DFT results

formula  space group  system  method  remark  result
AlLiGe₂P₄  I4̄, tetragonal  -  hybrid DFT (HSE06)  -  calculated electronic band gap 2.00 eV
Bi3AsO6  P-1  -  HSE06+D3  -  magnetic moment per atom 0.00 μ_B/atom
Ga₃Na₃SiSe₈  P422, tetragonal  -  r²SCAN+rVV10  -  bulk modulus B0 26 GPa
Mn₁₅K₄S₂₁  C2/m, monoclinic  -  DFT (r2SCAN)  the magnetic order is undecided  maximum local moment m_max 4.24 μ_B; net magnetization 0.56 T; magnitude of the spin polarization at the Fermi level 69 %; magnetic energy difference ΔE = E_other − EFM (lowest-energy other order) -5 meV per magnetic atom
Zr₂Ba₃O₇  I4/mmm, tetragonal  -  hybrid DFT (HSE06)  -  calculated electronic band gap 4.68 eV
Pd₃Ca₂O₈  R3̄m, rhombohedral  -  DFT (r2SCAN)  -  magnetic moment per atom 0.00 μ_B/atom
CoNiGeAs  Pmn21  -  r²SCAN+rVV10  -  average volume per atom 13.2 Å³ per atom
RhCsGeSe₂S₂  R3, rhombohedral  -  DFT (r2SCAN)  -  magnetic moment per atom 0.00 μ_B/atom
ZnMgTe₂  I4̄2d, tetragonal  neutral Te vacancy defect (VTe)  r²SCAN+rVV10  -  total magnetic moment change ΔM upon vacancy formation 0.00 μ_B
Sn₄Ga₈Be₄As₁₆H  P2, monoclinic  -  DFT (r2SCAN)  -  average volume per atom 22.0 Å³ per atom
Ta₁₂C₁₁As₂  P3̄m1, trigonal  -  DFT (r2SCAN)  -  ρ_calc 12.99 g/cm³; E_hull (compound itself excluded from the hull) 42 meV per atom; cohesive energy (E_coh) 8.03 eV per atom; density of states at the Fermi level 0.38 per eV per atom
PdGe₂Te₂I₂Br₂(0001) slab  P3̄m1, trigonal  -  r²SCAN+rVV10  -  VBM depth below vacuum 4.37 eV
MgLi₂O₂  Pmma, orthorhombic  -  hybrid DFT (HSE06)  -  calculated minimum direct energy gap 5.80 eV; ρ_calc 2.32 g/cm³; E_hull (compound itself excluded from the hull) 79 meV per atom
Ti₂PSe₂  P6₃mc, hexagonal  -  DFT (r2SCAN)  -  average volume per atom 19.9 Å³ per atom
Al₃BaLiN₄  P4₂/m, tetragonal  -  HSEsol  -  calculated electronic band gap 3.45 eV
FeSrSi₄O₁₀  P4/ncc, tetragonal  -  r²SCAN+U  -  average volume per atom 13.6 Å³ per atom